Calculated properties

Calculations on cubic potassium hexafluoronickelate (K2NiF6) (space group #225) with r2SCAN yield a total magnetic moment per atom of 0.00 μB per atom. With r2SCAN, we obtain for monoclinic Ti2Tc2C3 (201) (space group #12) a surface energy γ of 2.22 J/m^2. Calculations on rhombohedral LaFe6Ni2TlSb24 (space group #148) (temperature: 300) with r2SCAN yield a largest eigenvalue of κ_lat (r2SCAN, phonon BTE, T = 300 K) of 2.55 W/mK, an isotopically pure average lattice thermal conductivity at room temperature (r2SCAN, BTE) of 2.35 W/mK, a four-phonon scattering fraction for heat-carrying modes at room temperature from the Boltzmann transport equation with r2SCAN of 11.0 %, a r2SCAN BTE mean free path Λ_50 at 50% thermal conductivity accumulation at room temperature of 29.6 nm, a lattice thermal conductivity κ_a at room temperature from r2SCAN BTE calculations of 2.23 W/mK and a phonon thermal conductivity along b at room temperature from r²SCAN Boltzmann transport calculations of 2.23 W/mK. With r2SCAN, we obtain for rhombohedral Cs4MgBi2 (space group #166) an E_form of -0.51 eV per atom. Measurements on BiCrO3 (perovskite, C2/c) find a density of 8.715 g/cm³ (from unit-cell volume). Calculations on orthorhombic bismuth chromite with r2SCAN+U yield a volumetric mass density of 8.80 g cm⁻³ and an E_hull (compound itself excluded from the hull) of 20 meV per atom. With r2SCAN, we obtain for cubic LiCuS (space group #216) a mean atomic volume of 14.1 Å³ per atom. Calculations on orthorhombic Pr2NiSn4 (space group #62) with r2SCAN yield a middle principal plasma frequency normalised by the highest of 0.93, a flat-surface solar absorptance of 43 %, a light transmittance τ_v of a layer of thickness 10 nm under daylight illumination of 23 %, a Q_LSP (−ε′/ε″) at 633 nm of 0.00, a reflectance (633 nm) of 54 % and a variation of reflectance R with polarisation at 633 nm of 3 points. With r2SCAN, we obtain for orthorhombic Li5Zn2Ni3In5O15 (space group #44) a total magnetic moment per atom of 0.00 μB per atom.